1. Ga₅AlP₄As₂ (P3m1), under uniaxial strain of +2% in the [112̄0] direction, other dimensions fixed: GFN1-xTB (tight binding) minimum optical phonon frequency ω_min at the Γ point (imaginary modes negative) 33.76 1/cm